Computed values

When Au4PtCr3 (P2/m, #10) is calculated with PBEsol, the net moment is 0.00 μB per atom.
We ran rSCAN on Pd3V (Pm-3m, #221) (remark: doubtful: the cells may be in different spin or electronic states, so their differences needn't come from the stated change) and found that its net moment is 0.35 μB per atom.
When Sn2Al6Mn (P-62m, #189) is calculated with LDA, the net moment is 0.05 μB per atom.
We ran PBEsol on trimanganese silicide (Pm-3n, #223) and found that its net moment is 0.40 μB per atom.
We ran LDA on CrFe4Rh (F-43m) (+0.75% biaxial strain in the (001) plane) (remark: doubtful) and found that its net moment is 0.84 μB per atom.
When α-MnMoO4-type chromium vanadate is calculated with LDA+U, the net moment is 0.50 μB per atom.
When PdUAs2 (P4/nmm, #129) is calculated with HSE12s, the net moment is 0.44 μB per atom.
When Pd6NiZn (P4/mmm, #123) is calculated with PBEsol, the net moment is 0.04 μB per atom.
When HfMnIr2Co2Al2 (P-4m2) is calculated with PBEsol, the net moment is 0.62 μB per atom.
We ran PBEsol on MnPd3Ag4 (Immm) (spins alternating (110) planes) and found that its net moment is 0.00 μB per atom.
We ran PBEsol on V2CrBaAgNaO8 (P3m1, #156) and found that its net moment is 0.14 μB per atom.
When SrBi3Fe3TiO12 (R3) is calculated with PBEsol, the net moment is 0.55 μB per atom.
We ran r2SCAN on Mn2AlB2 MAB phase (Cmmm) (-1% uniaxial strain along [001]) and found that its net moment is 0.19 μB per atom.
When Bi3CoMn (Cmmm, #65) is calculated with PBEsol, the net moment is 0.76 μB per atom.
When MoLuO4 (I41/amd, #141) is calculated with HISS, the net moment is 0.17 μB per atom.
When Ga2ZnGd9 (Cmmm, #65) is calculated with HSE06, the net moment is 6.03 μB per atom.
We ran LDA on NiCo2Cu (I-4m2, #119) and found that its net moment is 0.91 μB per atom.
We ran r2SCAN on MoNbO5 (Amm2, #38) (at a pressure of 2 GPa) and found that its net moment is 0.13 μB per atom.
When Nb2FeNi9 (P4/mmm) is calculated with SOGGA, the net moment is 0.35 μB per atom.
We ran MS-PBEl on TiZrVTe6 (Cm) (-0.8% biaxial strain in the (001) plane) and found that its net moment is 0.20 μB per atom.
When FeRuSrO6 (P-31c, #163) ((0001) in-plane biaxial strain of -1.5%) is calculated with HSE06, the net moment is 0.67 μB per atom.
We ran PBEsol on CdPdMnTi (Pmmm, #47) (remark: doubtful) and found that its net moment is 0.28 μB per atom.
When Pt3VSe6Te2 (P3m1, #156) (+2% axial strain in the [11-20] direction) is calculated with SCAN+rVV10, the net moment is 0.14 μB per atom.
We ran PBEsol on Cr2Ti3C2N3 (I4mm, #107) (at a pressure of 12 GPa) and found that its net moment is 0.27 μB per atom.
We ran optB88-vdW on C14H20MnN2S10 (P-1, #2) and found that its net moment is 0.11 μB per atom.
We ran LDA on FeYB (P4/nmm, #129) (+3% biaxial strain in (001), no Poisson relaxation) and found that its net moment is 0.00 μB per atom.
When CrPt5 (P4/mmm) is calculated with MS1, the net moment is 0.20 μB per atom.
When manganese distannide (I4/mcm, #140) (+2.4% biaxial strain in (110), no Poisson relaxation) is calculated with PBEsol, the net moment is 0.75 μB per atom.
We ran r2SCAN+rVV10 on AlFeLa2S6 (Fm-3m, #225) and found that its net moment is 0.42 μB per atom.
We ran PBEsol on Ru3MnTa2 (P4/mmm, #123) and found that its net moment is 0.73 μB per atom.
We ran PBEsol on Ni4Co3 (I4/mmm, #139) (+2.4% axial strain in the [001] direction) and found that its net moment is 1.04 μB per atom.
When Ni5Pd2Fe2 (C2/m, #12) ((010) in-plane biaxial strain of +3%) is calculated with r2SCAN, the net moment is 1.17 μB per atom.